Simulation summary

amorphous form of InGaZnO₄, O atom (bonded to 4 In; 3.83 Å from the defect) at interstitial H (charge -1; as a hydroxyl; nearest metals Ga at 2.6 Å, Zn at 2.6 Å, Zn at 2.7 Å, In at 3.0 Å and Ga at 3.2 Å) by DFT-r2SCAN (remark: such values missed their lab check; a learned potential made the glass; it may ionize in a larger cell; metals trap two of the electrons, and in HSE06 such forms are almost never as stable as charge +1; includes a lasting rearrangement of the glass) → ¹⁷O NMR quadrupolar coupling parameter C_Q -1.75 MHz, asymmetry η_Q of the quadrupole coupling tensor 0.65